Formula; Space group; Case; Theory; Remark; Result; lab value
tetragonal Y₂TiIr₃; P4/mmm; -; PET-MAD-S 1.6 (machine-learned potential); -; cell volume per atom 18.2 A^3/atom; -
tetragonal silicon(IV) selenide (SiSe₂); I-42d; -; HSE06+D3(BJ); -; theoretical band gap 3.04 eV; SiSe2 (phase not stated): band gap = 2.4 eV
Cu3Pt9Al4; Amm2; -; EAM (force field); doubtful: it relaxed to a cell whose proportions differ from the given one's by over 8%; cell volume per atom 14.2 A^3/atom; -
rhombohedral Fe₃Co₂Ga₃; R3m; at 3 gigapascals; DFT-r2SCAN; -; theoretical band gap 0.00 eV; -
orthorhombic Mn₂ZrCSi; Cmcm; ferromagnetic configuration; DFT-r2SCAN; -; "a 3.481 Å; c 6.911 Å; ρ_calc 6.284 g/cm^3; mean nearest-neighbour distance 2.055 Å"; -
orthorhombic Ca₂MgAu₂; Immm; -; DFT-PBEsol; -; formation energy -0.66 eV per atom; -
tetragonal Fe₂Rh₅Pt; I4/mmm; -; DFT-PBEsol; -; formation energy -0.06 eV per atom; -
tetragonal BaLu₂PdO₅; P4/mbm; -; DFT-HSE06; -; theoretical band gap 3.84 eV; -
MgCd2ZnTe4; R3m; R3m order with 10% unlike pairs; PET-OMat-S (machine-learned potential); -; formation energy -0.56 eV per atom; -
tetragonal HfV₂In; P4/mmm; -; r²SCAN+SOC; "not the ground state; doubtful"; N(E) within ~0.2 eV of E_F 1.297 states/eV per atom; -
monoclinic Co₂Pt₂NiAl; C2/m; under uniaxial strain of +3% in the [001] direction; DFT-PBEsol; -; "a 8.265 Å; cell length b 3.627 Å; c 5.372 Å; ρ_calc 13.01 g/cm^3; mean nearest-neighbour distance 2.550 Å; minimum first-shell distance around Al 2.537 Å"; -
trigonal Hg₃Zn₅S₆Se₂; P3m1; +0.8% equibiaxial strain in (0001); Stillinger-Weber (force field); -; cell volume per atom 22.5 A^3/atom; -